1. PdSe2F [C2221], +3% [100] uniaxial strain, lateral dimensions fixed: HSE DOS within ~0.2 eV of E_F 0.332 states/eV per atom, energy relative to the unstrained structure 3.734 meV atom⁻¹, uniaxial stress (tension positive) 2.066 GPa
2. Al2Ru3Ti [Cmmm]: HSEsol DOS within ~0.2 eV of E_F 0.439 states/eV per atom